Relaxed structures from a DFT study of As on Si's site at the perfect 60° dislocation in Si (Fd-3m)

They can include metastable forms and reference structures, such as a clean host or a free molecule. Learned potentials proposed many of the starting structures, and made any amorphous part.

The defect in the dipole's cell (AsSi575, charge +1), relaxed in r2SCAN:
576
Lattice="18.2425 -18.9558 -1.0481 21.6862 18.9558 0.6063 0 0 15.3992" pbc="T T T"
Si 23.818 -0.395 -0.184
Si 25.972 0.428 -0.193
Si 17.627 -2.762 -0.061
Si 19.821 -16.202 0.008
Si 22.107 -15.403 0.021
Si 20.05 -6.72 0.05
Si 22.263 -5.923 0.048
Si 15.477 -3.597 0.006
Si 22.107 -3.556 -0.034
Si 24.318 -2.736 -0.016
Si 15.483 -15.433 0.065
Si 15.638 -13.081 0.134
Si 22.273 -13.034 0.07
Si 24.547 -12.271 0.111
Si 17.844 -12.25 0.087
Si 17.891 -9.89 0.106
Si 24.594 -9.876 0.108
Si 20.103 -9.084 0.081
Si 13.501 -6.831 0.145
Si 26.843 -6.65 0.121
Si 15.642 -5.95 0.086
Si 29.097 -3.308 0.139
Si 11.299 -3.178 0.142
Si 13.543 -9.148 0.174
Si 26.85 -9.077 0.167
Si 29.096 -5.762 0.185
Si 11.344 -9.876 0.343
Si 31.538 -2.636 0.348
Si 10.892 -0.93 0.33
Si 32.23 -0.327 0.442
Si 9.129 -6.141 0.482
Si 38.794 -0.427 0.51
Si 34.505 0.396 0.514
Si 6.913 -6.778 0.604
Si 9.144 -3.855 0.587
Si 34.95 2.731 0.728
Si 4.99 -2.746 0.755
Si 30.817 3.857 0.889
Si 33.034 6.775 0.879
Si 5.434 -0.41 0.968
Si 7.709 0.31 1.038
Si 1.144 0.411 0.972
Si 30.818 6.141 1.01
Si 29.044 0.896 1.147
Si 8.4 2.619 1.133
Si 28.598 9.872 1.144
Si 10.842 3.289 1.341
Si 10.841 5.742 1.296
Si 13.087 9.059 1.314
Si 26.399 9.143 1.304
Si 24.301 13.069 1.349
Si 28.687 3.149 1.372
Si 17.674 5.911 1.432
Si 24.286 5.942 1.394
Si 13.094 6.633 1.359
Si 19.885 6.71 1.432
Si 26.428 6.821 1.352
Si 19.834 9.072 1.4
Si 15.342 9.86 1.373
Si 22.045 9.879 1.377
Si 22.095 12.238 1.394
Si 15.39 12.255 1.37
Si 17.664 13.019 1.411
Si 24.457 15.42 1.417
Si 15.621 2.724 1.495
Si 22.302 2.743 1.54
Si 17.829 3.546 1.515
Si 24.45 3.591 1.491
Si 17.831 15.387 1.46
Si 20.117 16.186 1.474
Si 13.975 -0.458 1.674
Si 20.536 -0.415 1.726
Si 16.114 0.387 1.663
Si 22.713 0.403 1.737
Si 27.181 -0.303 1.763
Si 18.757 -15.4 1.945
Si 18.756 -3.569 1.88
Si 25.543 -3.5 1.943
Si 14.377 -2.808 1.926
Si 20.94 -2.762 1.869
Si 16.52 -16.239 1.969
Si 18.929 -13.04 2.001
Si 21.168 -12.238 1.996
Si 21.219 -9.87 2.005
Si 16.797 -9.097 2.036
Si 23.457 -9.081 2.022
Si 16.738 -6.744 2.011
Si 23.42 -6.701 1.985
Si 18.923 -5.929 1.967
Si 25.654 -5.886 2.022
Si 12.364 -3.906 2.046
Si 27.786 -2.617 2
Si 14.579 -12.261 2.067
Si 14.613 -9.924 2.095
Si 27.974 -9.923 2.111
Si 30.229 -6.622 2.135
Si 12.437 -6.188 2.122
Si 32.518 -5.882 2.243
Si 10.24 -9.159 2.306
Si 32.64 -3.496 2.281
Si 34.987 -2.764 2.346
Si 31.173 0.716 2.263
Si 10.231 -6.859 2.367
Si 35.5 -0.433 2.436
Si 8.125 -2.95 2.547
Si 37.769 0.379 2.454
Si 5.865 -5.961 2.552
Si 5.938 -3.635 2.648
Si 33.957 3.617 2.669
Si 10.846 -0.897 2.775
Si 31.75 2.94 2.767
Si 34.058 5.947 2.776
Si 2.188 -0.399 2.897
Si 4.477 0.405 2.936
Si 8.568 -0.669 2.958
Si 4.952 2.742 2.994
Si 29.721 6.837 2.982
Si 29.7 9.139 3.039
Si 7.299 3.464 3.059
Si 7.419 5.855 3.093
Si 27.556 6.059 3.249
Si 9.708 6.597 3.197
Si 11.962 9.9 3.22
Si 25.308 9.935 3.227
Si 12.149 2.624 3.322
Si 14.285 5.876 3.305
Si 16.52 6.691 3.345
Si 23.186 6.73 3.323
Si 16.481 9.071 3.308
Si 23.135 9.084 3.294
Si 18.719 9.859 3.325
Si 18.773 12.227 3.334
Si 25.345 12.262 3.257
Si 21.013 13.028 3.33
Si 25.553 2.79 3.423
Si 14.396 3.493 3.384
Si 21.175 3.559 3.449
Si 27.63 3.736 3.375
Si 21.004 5.916 3.363
Si 21.189 15.389 3.388
Si 23.432 16.219 3.371
Si 12.69 0.305 3.502
Si 18.992 2.746 3.461
Si 17.221 -0.425 3.63
Si 19.384 0.399 3.623
Si 23.923 -0.395 3.684
Si 26.09 0.483 3.688
Si 22.108 -3.556 3.815
Si 17.635 -2.767 3.795
Si 24.324 -2.742 3.838
Si 19.82 -16.199 3.859
Si 15.464 -15.432 3.9
Si 22.103 -15.395 3.87
Si 22.271 -13.03 3.919
Si 17.841 -12.252 3.935
Si 20.101 -9.086 3.929
Si 20.05 -6.721 3.896
Si 15.642 -5.956 3.941
Si 22.263 -5.924 3.896
Si 15.488 -3.602 3.851
Si 11.222 -2.998 3.856
Si 15.631 -13.078 3.972
Si 24.545 -12.268 3.958
Si 17.889 -9.891 3.954
Si 24.592 -9.875 3.956
Si 26.848 -9.077 4.015
Si 13.514 -6.871 4.049
Si 26.838 -6.652 3.97
Si 29.089 -5.766 4.03
Si 29.081 -3.315 3.982
Si 13.546 -9.181 4.054
Si 11.34 -9.902 4.198
Si 31.503 -2.642 4.187
Si 32.055 -0.306 4.207
Si 9.138 -6.094 4.319
Si 34.401 0.409 4.322
Si 6.924 -6.752 4.446
Si 9.136 -3.796 4.411
Si 38.804 -0.433 4.365
Si 5.015 -2.747 4.621
Si 34.921 2.734 4.561
Si 33.018 6.746 4.738
Si 1.132 0.416 4.817
Si 30.801 3.789 4.775
Si 5.535 -0.422 4.858
Si 30.805 6.087 4.866
Si 7.879 0.289 4.976
Si 8.433 2.625 4.993
Si 28.6 9.896 4.987
Si 26.422 6.862 5.137
Si 26.395 9.172 5.129
Si 10.857 3.297 5.2
Si 10.847 5.747 5.15
Si 24.296 5.943 5.241
Si 13.098 6.635 5.211
Si 13.088 9.06 5.165
Si 15.344 9.859 5.225
Si 22.047 9.878 5.227
Si 22.097 12.238 5.246
Si 15.392 12.252 5.223
Si 24.308 13.062 5.209
Si 15.612 2.724 5.342
Si 28.719 2.983 5.322
Si 24.444 3.589 5.333
Si 17.673 5.907 5.284
Si 19.885 6.706 5.285
Si 19.835 9.071 5.252
Si 17.666 13.014 5.262
Si 17.834 15.379 5.311
Si 24.473 15.417 5.28
Si 20.117 16.182 5.323
Si 22.3 2.75 5.385
Si 17.827 3.54 5.365
Si 13.843 -0.503 5.497
Si 16.01 0.376 5.498
Si 20.549 -0.417 5.557
Si 22.712 0.408 5.551
Si 18.76 -3.573 5.733
Si 20.943 -2.763 5.719
Si 27.247 -0.325 5.681
Si 16.503 -16.235 5.811
Si 18.747 -15.403 5.793
Si 21.164 -12.242 5.847
Si 23.415 -6.707 5.836
Si 18.93 -5.931 5.818
Si 12.292 -3.737 5.809
Si 25.539 -3.511 5.797
Si 14.379 -2.811 5.763
Si 18.924 -13.043 5.851
Si 14.596 -12.275 5.923
Si 21.216 -9.874 5.856
Si 16.802 -9.096 5.887
Si 23.455 -9.087 5.873
Si 16.747 -6.741 5.862
Si 12.389 -6.062 5.938
Si 25.65 -5.894 5.875
Si 27.786 -2.644 5.859
Si 14.63 -9.949 5.955
Si 27.974 -9.918 5.96
Si 30.229 -6.615 5.983
Si 10.242 -9.142 6.146
Si 32.517 -5.872 6.088
Si 32.638 -3.48 6.121
Si 10.223 -6.839 6.206
Si 34.985 -2.757 6.187
Si 35.458 -0.42 6.244
Si 31.368 0.655 6.223
Si 37.748 0.384 6.283
Si 5.882 -5.956 6.407
Si 8.186 -2.95 6.42
Si 29.09 0.88 6.403
Si 5.982 -3.626 6.512
Si 34 3.624 6.535
Si 31.813 2.936 6.637
Si 34.075 5.95 6.631
Si 2.168 -0.396 6.727
Si 4.438 0.416 6.746
Si 4.951 2.747 6.835
Si 29.708 6.854 6.816
Si 8.769 -0.726 6.916
Si 7.298 3.479 6.9
Si 7.418 5.866 6.938
Si 29.703 9.153 6.877
Si 9.708 6.604 7.045
Si 27.569 3.893 7.132
Si 27.505 6.175 7.059
Si 23.142 9.085 7.145
Si 11.963 9.905 7.069
Si 25.325 9.913 7.087
Si 25.363 12.249 7.115
Si 12.153 2.592 7.181
Si 14.394 3.483 7.238
Si 14.282 5.868 7.158
Si 21.013 5.914 7.213
Si 16.517 6.686 7.195
Si 23.196 6.732 7.169
Si 16.48 9.066 7.158
Si 18.717 9.856 7.175
Si 18.77 12.223 7.185
Si 21.009 13.024 7.18
Si 21.182 15.384 7.236
Si 23.418 16.222 7.213
Si 18.995 2.745 7.311
Si 25.56 2.79 7.254
Si 21.178 3.554 7.3
Si 17.22 -0.42 7.445
Si 12.753 0.279 7.425
Si 23.82 -0.406 7.517
Si 19.396 0.398 7.453
Si 25.958 0.44 7.505
Si 17.627 -2.762 7.638
Si 19.82 -16.202 7.707
Si 22.106 -15.403 7.72
Si 20.048 -6.724 7.75
Si 22.26 -5.928 7.748
Si 15.477 -3.597 7.706
Si 22.104 -3.563 7.665
Si 24.312 -2.742 7.685
Si 15.48 -15.433 7.765
Si 15.636 -13.082 7.833
Si 22.273 -13.035 7.77
Si 17.842 -12.251 7.787
Si 24.547 -12.272 7.81
Si 17.89 -9.892 7.805
Si 24.593 -9.877 7.807
Si 20.101 -9.087 7.781
Si 13.501 -6.831 7.844
Si 26.842 -6.651 7.821
Si 15.642 -5.95 7.786
Si 29.095 -3.307 7.839
Si 11.299 -3.178 7.842
Si 13.542 -9.149 7.873
Si 26.85 -9.077 7.866
Si 29.095 -5.761 7.884
Si 11.343 -9.878 8.041
Si 31.536 -2.636 8.048
Si 10.892 -0.93 8.03
Si 32.229 -0.328 8.142
Si 9.129 -6.14 8.181
Si 38.792 -0.427 8.208
Si 34.503 0.396 8.214
Si 6.914 -6.78 8.303
Si 9.144 -3.855 8.287
Si 34.946 2.731 8.427
Si 4.99 -2.746 8.455
Si 30.794 3.847 8.595
Si 33.028 6.772 8.578
Si 5.434 -0.411 8.667
Si 7.709 0.31 8.737
Si 1.143 0.411 8.671
Si 30.814 6.131 8.697
Si 8.4 2.619 8.832
Si 28.597 9.871 8.839
Si 29.043 0.912 8.85
Si 28.642 3.16 9.035
Si 10.842 3.289 9.041
Si 10.841 5.742 8.995
Si 26.434 6.821 9.033
Si 13.087 9.059 9.013
Si 26.399 9.139 9.007
Si 24.302 13.066 9.048
Si 17.676 5.911 9.132
Si 24.294 5.936 9.093
Si 13.094 6.633 9.059
Si 19.887 6.709 9.13
Si 19.836 9.072 9.1
Si 15.342 9.861 9.072
Si 22.046 9.877 9.075
Si 22.096 12.237 9.094
Si 15.39 12.256 9.069
Si 17.664 13.019 9.11
Si 24.457 15.418 9.117
Si 15.623 2.724 9.195
Si 22.307 2.744 9.241
Si 17.832 3.546 9.215
Si 24.454 3.584 9.169
Si 17.831 15.387 9.159
Si 20.116 16.186 9.173
Si 13.976 -0.458 9.374
Si 20.537 -0.416 9.426
Si 16.114 0.387 9.362
Si 22.713 0.403 9.432
Si 27.183 -0.299 9.45
Si 18.757 -15.4 9.644
Si 18.755 -3.57 9.579
Si 25.543 -3.501 9.641
Si 14.377 -2.808 9.626
Si 20.939 -2.763 9.568
Si 16.52 -16.239 9.667
Si 18.929 -13.04 9.701
Si 21.168 -12.239 9.695
Si 21.219 -9.871 9.705
Si 16.796 -9.098 9.736
Si 23.457 -9.082 9.722
Si 16.738 -6.745 9.711
Si 23.419 -6.702 9.684
Si 18.922 -5.93 9.667
Si 25.654 -5.886 9.722
Si 12.364 -3.906 9.746
Si 27.784 -2.613 9.698
Si 14.578 -12.262 9.766
Si 14.612 -9.925 9.794
Si 27.974 -9.923 9.81
Si 30.229 -6.622 9.834
Si 12.437 -6.188 9.822
Si 32.518 -5.883 9.942
Si 10.239 -9.16 10.004
Si 32.639 -3.496 9.979
Si 34.987 -2.764 10.045
Si 31.167 0.708 9.964
Si 10.231 -6.86 10.066
Si 35.501 -0.433 10.133
Si 8.125 -2.95 10.246
Si 37.77 0.379 10.153
Si 5.864 -5.961 10.251
Si 5.938 -3.635 10.348
Si 33.956 3.614 10.371
Si 10.846 -0.898 10.475
Si 31.751 2.932 10.456
Si 34.057 5.944 10.473
Si 2.188 -0.399 10.596
Si 4.476 0.405 10.636
Si 8.568 -0.669 10.658
Si 4.952 2.742 10.693
Si 29.719 6.836 10.669
Si 29.7 9.138 10.734
Si 7.299 3.464 10.759
Si 7.419 5.856 10.792
Si 27.556 6.058 10.937
Si 9.708 6.597 10.896
Si 11.962 9.9 10.92
Si 25.308 9.935 10.926
Si 12.149 2.623 11.021
Si 14.285 5.876 11.005
Si 16.52 6.691 11.044
Si 23.187 6.729 11.015
Si 16.481 9.071 11.007
Si 23.136 9.083 10.994
Si 18.719 9.859 11.024
Si 18.772 12.227 11.033
Si 25.345 12.262 10.96
Si 21.013 13.028 11.029
Si 25.553 2.79 11.11
Si 14.396 3.493 11.083
Si 21.178 3.558 11.147
Si 27.63 3.733 11.06
Si 21.005 5.916 11.063
Si 21.189 15.389 11.087
Si 23.432 16.219 11.07
Si 12.69 0.305 11.202
Si 18.994 2.746 11.163
Si 17.221 -0.425 11.33
Si 19.384 0.399 11.322
Si 23.922 -0.395 11.379
Si 26.089 0.482 11.376
Si 22.108 -3.556 11.514
Si 17.635 -2.768 11.495
Si 24.323 -2.743 11.536
Si 19.821 -16.198 11.558
Si 15.468 -15.432 11.6
Si 22.103 -15.395 11.57
Si 22.271 -13.03 11.619
Si 17.842 -12.252 11.634
Si 20.102 -9.086 11.629
Si 20.05 -6.721 11.596
Si 15.641 -5.957 11.641
Si 22.263 -5.924 11.596
Si 15.488 -3.603 11.551
Si 11.221 -2.998 11.556
Si 15.632 -13.078 11.671
Si 24.545 -12.267 11.658
Si 17.889 -9.891 11.653
Si 24.592 -9.875 11.655
Si 26.848 -9.077 11.715
Si 13.513 -6.872 11.749
Si 26.839 -6.652 11.669
Si 29.089 -5.766 11.73
Si 29.082 -3.315 11.678
Si 13.545 -9.182 11.753
Si 11.339 -9.903 11.896
Si 31.505 -2.643 11.887
Si 32.062 -0.308 11.902
Si 9.138 -6.095 12.018
Si 34.406 0.407 12.023
Si 6.923 -6.752 12.145
Si 9.136 -3.796 12.111
Si 38.805 -0.433 12.064
Si 5.014 -2.747 12.32
Si 34.926 2.731 12.259
Si 33.021 6.744 12.436
Si 1.133 0.417 12.516
Si 30.814 3.793 12.472
Si 5.535 -0.422 12.558
Si 30.804 6.091 12.554
Si 7.879 0.289 12.675
Si 8.433 2.625 12.693
Si 28.601 9.895 12.682
Si 10.847 5.747 12.849
Si 26.416 6.86 12.819
Si 26.396 9.175 12.831
Si 10.857 3.297 12.899
Si 24.289 5.948 12.941
Si 13.097 6.635 12.91
Si 13.088 9.06 12.864
Si 15.344 9.859 12.924
Si 22.046 9.879 12.925
Si 22.097 12.239 12.946
Si 15.392 12.251 12.922
Si 24.307 13.064 12.909
Si 15.611 2.723 13.042
Si 28.733 2.945 12.985
Si 24.445 3.594 13.016
Si 17.671 5.907 12.983
Si 19.883 6.706 12.983
Si 19.834 9.071 12.951
Si 17.666 13.014 12.961
Si 17.835 15.379 13.01
Si 24.472 15.419 12.98
Si 20.117 16.183 13.022
Si 22.299 2.749 13.089
Si 17.826 3.54 13.065
Si 13.843 -0.504 13.196
Si 16.009 0.375 13.197
Si 22.711 0.407 13.246
Si 20.547 -0.416 13.257
Si 18.76 -3.572 13.433
Si 20.943 -2.762 13.418
Si 27.245 -0.329 13.367
Si 16.506 -16.235 13.511
Si 18.75 -15.403 13.493
Si 21.165 -12.241 13.547
Si 23.416 -6.706 13.535
Si 18.931 -5.93 13.517
Si 12.291 -3.739 13.509
Si 25.539 -3.51 13.494
Si 14.378 -2.812 13.463
Si 18.925 -13.042 13.551
Si 14.598 -12.275 13.622
Si 21.217 -9.873 13.556
Si 16.803 -9.095 13.586
Si 23.456 -9.086 13.572
Si 16.747 -6.741 13.562
Si 12.387 -6.064 13.638
Si 25.651 -5.893 13.575
Si 27.788 -2.647 13.557
Si 14.631 -9.949 13.654
Si 27.974 -9.918 13.659
Si 30.229 -6.615 13.682
Si 10.242 -9.145 13.845
Si 32.518 -5.873 13.788
Si 32.64 -3.481 13.82
Si 10.22 -6.841 13.905
Si 34.986 -2.758 13.887
Si 35.462 -0.422 13.945
Si 31.377 0.656 13.919
Si 37.75 0.383 13.984
Si 5.882 -5.955 14.107
Si 8.186 -2.95 14.12
Si 29.094 0.865 14.106
Si 5.982 -3.625 14.212
Si 34.009 3.625 14.233
Si 31.823 2.936 14.332
Si 34.077 5.951 14.33
Si 2.168 -0.395 14.427
Si 4.438 0.417 14.446
Si 4.951 2.748 14.535
Si 29.729 6.854 14.515
Si 8.769 -0.726 14.616
Si 7.299 3.479 14.6
Si 7.418 5.866 14.637
Si 29.698 9.158 14.577
Si 9.708 6.604 14.745
As 27.571 3.899 14.839
Si 27.508 6.238 14.761
Si 23.139 9.089 14.845
Si 11.963 9.905 14.769
Si 25.322 9.916 14.786
Si 25.362 12.253 14.814
Si 12.151 2.592 14.88
Si 14.392 3.483 14.937
Si 14.281 5.868 14.857
Si 21.009 5.915 14.913
Si 16.515 6.686 14.895
Si 23.191 6.736 14.869
Si 16.479 9.066 14.858
Si 18.716 9.856 14.875
Si 18.77 12.224 14.884
Si 21.008 13.025 14.879
Si 21.181 15.385 14.936
Si 23.417 16.224 14.913
Si 18.992 2.745 15.011
Si 25.513 2.769 14.959
Si 21.176 3.555 15
Si 17.219 -0.42 15.145
Si 12.753 0.278 15.125
Si 19.395 0.398 15.153
